Computed values

Crystal; Symmetry; Case; Functional; Remark; Result
rhombohedral ordered Si0.5Ge0.125Sn0.375; R3m; -; hybrid DFT (HSE06); without LO-TO splitting; top zone-centre optical mode 462 cm^-1
trigonal InMgRbBr6; P312; -; r2SCAN+D3(BJ)-ATM; -; formation energy from the elements -1.66 eV per atom
tetragonal AlMgY2; P4/mmm; -; hybrid DFT (HSE06); -; "C13 43.38 GPa; C33 74.56 GPa; C44 62.14 GPa; Poisson's ratio νH in the Hill approximation 0.221; longitudinal acoustic velocity (polycrystalline average) 5.256 km/s; transverse acoustic velocity vT in polycrystalline form 3.144 km/s"
orthorhombic SnZnAg2; Cmmm; -; revTPSS; -; density of states within about 0.2 eV of the Fermi energy 0.315 states/eV per atom
tetragonal Zn2AgBO4; I-42m; -; rVV10; -; hole effective mass (harmonic mean over directions) 1.452 m_e
cubic AlMo6Ge; Pm-3; -; DFT (r2SCAN); -; lowest optical-branch frequency at the BZ center (negative for an imaginary mode) 145.1 cm^-1
orthorhombic Sn3CdO4; Amm2; -; r2SCAN+D3(BJ); -; average volume per atom 16.8 Å³/atom
tetragonal PdRhSc2; P4/mmm; -; MACE-MPA-0 (machine-learned potential); -; incompressibility 117 GPa
V2SiSb3; P-4m2; on the lattice of Ti2SiSb3; DFT (r2SCAN); -; "mean distance to the closest neighbouring atom 2.785 angstrom; average distance from the V site to its 9 nearest neighbors 2.868 angstrom"
tetragonal CuK4RbO2S; P4/mmm; -; hybrid DFT (HSE06); -; "cell length a 5.218 angstrom; unit-cell edge length c 9.070 angstrom; density ρ 2.484 g/cm³; mean distance to the closest neighbouring atom 2.465 angstrom"
tetragonal Cu4Zn5; I4/mmm; -; DFT-PBEsol; -; formation energy from the elements -0.08 eV per atom
monoclinic Ba2SiSe5; Cm; -; DFT (r2SCAN); without LO-TO splitting; top zone-centre optical mode 460 cm^-1
Sn2CSi; P-6m2; -; hybrid DFT (HSE06); -; theoretical band-gap energy 0.00 eV
tetragonal Au2MoTi5; P-4m2; -; DFT-PBEsol; -; "density of states within about 0.2 eV of the Fermi energy 0.767 states/eV per atom; modulus of rigidity (Hill average) 82.71 GPa; VRH Young's modulus 213.7 GPa; C11 310.7 GPa; C12 95.46 GPa; C13 99.21 GPa"
Rb2Mg2AsSb; P4mm; -; PET-MAD-S 1.6 (machine-learned potential); without LO-TO splitting; top zone-centre optical mode 271 cm^-1
trigonal Al5InAs3Sb3; P3m1; -; DFT-PBEsol; -; "C13 32.27 GPa; C33 114.3 GPa; C44 27.51 GPa; Poisson's ratio νH in the Hill approximation 0.275; Vickers hardness (empirical model) 4.704 GPa; longitudinal acoustic velocity (polycrystalline average) 4.810 km/s"
trigonal BeSrSbH; P3m1; [0001] axis strained by +3%, remaining dimensions unchanged; r2SCAN+rVV10; -; "strain energy 4.249 meV/atom; uniaxial tensile stress (negative in compression) 2.416 GPa"
WMo2O8; P-3m1; +3% biaxial strain in the (0001) plane, other dimensions held; r2SCAN+rVV10; -; "density of states within about 0.4 eV of the Fermi energy 0.298 states/eV per atom; mean in-plane stress (negative in compression) 5.890 GPa"
orthorhombic V3Ta2; Fmmm; at 8 GPa; hybrid DFT (HSE06); -; average volume per atom 14.6 Å³/atom
trigonal Al3Cu2Ru; P-3m1; -; DFT-PBEsol; -; average volume per atom 13.0 Å³/atom
CaMn2As2; P-3m1; +3% biaxial strain in the (0001) plane, other dimensions held; DFT (r2SCAN); not the ground state; lowest optical-branch frequency at the BZ center (negative for an imaginary mode) 87.25 cm^-1
tetragonal SrBa2SiO5; I4/mcm; -; r2SCAN+D3(BJ); -; formation energy from the elements -3.18 eV per atom
orthorhombic IrRu5Nb2; Amm2; using the V2Ru5Ir cell parameters; BEEF-vdW; -; density of states within about 0.2 eV of the Fermi energy 1.218 states/eV per atom
BaMgBiF; P4/nmm; +2% biaxial strain in the (001) plane, other dimensions held; DFT (r2SCAN); without LO-TO splitting; top zone-centre optical mode 260 cm^-1
YInF6; Fm-3m; -; DFT (r2SCAN); -; formation energy from the elements -3.61 eV per atom
trigonal MoGeC2; P3m1; using the MoSiC2 cell parameters; DFT-PBEsol; -; density of states within about 0.2 eV of the Fermi energy 0.382 states/eV per atom
orthorhombic Ag3Zr6TiHf2; Cmmm; -; hybrid DFT (HSE06); -; formation energy from the elements -0.05 eV per atom
cubic Ga4WHf; F-43m; -; HSE03; -; theoretical band-gap energy 0.00 eV
tetragonal Rh2ScCa; P4/mmm; using the CaYRh2 cell parameters; DFT (r2SCAN); -; "mean distance to the closest neighbouring atom 2.891 angstrom; average distance from the Sc site to its 8 nearest neighbors 2.821 angstrom"
monoclinic germanium monoxide; P2_1/m; -; rVV10; -; average distance from the O site to its 3 nearest neighbors 2.025 angstrom
tetragonal Cu2OSe; I-42d; -; DFT (r2SCAN); -; average volume per atom 15.0 Å³/atom
cubic ordered CdSe0.25S0.75; P-43m; -; DFT-PBEsol; -; "largest normal-mode wavenumber at the simulation cell's Brillouin-zone center 277.3 cm^-1; alloy formation enthalpy from the F-43m parent compounds CdS and CdSe 4.499 meV/atom"